compound & symmetry & functional & average volume per atom [A^3/atom] \\
\hline
MoSSe & P3m1 & PET-MAD-S 1.6+D3(BJ) (machine-learned potential) & 19.2 \\